Computed values

Nd2Mg7 in R-3m by r2SCAN+rVV10 → ΔH_f -0.1 eV per atom
Zr2BC in No. 63 by DFT (r2SCAN) → ΔH_f -0.9 eV per atom
titanium oxide (Ti6O) in No. 163 by DFT (r2SCAN) → ΔH_f -0.9 eV per atom
scandium gallium sulfide (Sc4GaS3) in No. 194 by DFT (r2SCAN) → ΔH_f -1.7 eV per atom
KAgCO3 in No. 73 by r2SCAN+rVV10 → ΔH_f -1.5 eV per atom
strontium bismuth oxide (SrBi3O7) in No. 62 by DFT (r2SCAN) → ΔH_f -1.4 eV per atom
strontium lutetium oxide (SrLu2O4) in No. 62 by DFT (r2SCAN) → ΔH_f -3.6 eV per atom
Na-Sr-Cu compound NaSrCu in No. 63 by DFT (r2SCAN) → ΔH_f 0.0 eV per atom
Ba2InSbO6 in Fm-3m by r2SCAN+rVV10 → ΔH_f -2.5 eV per atom
tin oxide (Sn3O4) in No. 14 by r2SCAN+rVV10 → ΔH_f -1.6 eV per atom
sodium palladium oxide (Na3Pd2O4) in No. 63 by DFT (r2SCAN) → ΔH_f -1.1 eV per atom
Mn-Ir compound Mn3Ir5 in No. 65 by DFT (r2SCAN) → ΔH_f -0.3 eV per atom
cesium rubidium sulfide (Cs6RbS) in No. 15 by DFT (r2SCAN) → ΔH_f -0.4 eV per atom
LiSi2N3 in Cmc21 by r2SCAN+rVV10 → ΔH_f -1.4 eV per atom
scandium chromium carbide (Sc3CrC3) in No. 63 by DFT-PBEsol → ΔH_f -0.5 eV per atom
tantalum tin carbide (Ta3SnC) in No. 63 by DFT (r2SCAN) → ΔH_f -0.3 eV per atom